DFT results

* ordered Ta1.25Nb0.75O3 (space group P1): SevenNet-l3i5+D3(BJ) (machine-learned potential) mixing energy relative to Nb2O3 and Ta2O3 in the R-3 structure -33.04 meV per atom